First-principles data

With rVV10, we obtain for a sheet of WSeTe (two layers, parallel, Se over a hollow) (remark: doubtful) an ionization energy of 4.12 eV.